Computed values

formula, symmetry, functional, remark, mixing energy relative to Ge3SiO8 and Sn3SiO8 in the P2/m structure [meV per atom]
ordered Sn0.5Ge0.25Si0.25O2, P2/m, GGA-PBEsol, doubtful: the cell and its end members may not have kept one structure, 24.05